ScMo2AlIn3 (Cm) by r²SCAN -> calculated band gap 0.00 eV
Ca1 Mg1 P4 Pb2 (I-4) by r2SCAN+D3(BJ) -> calculated band gap 0.83 eV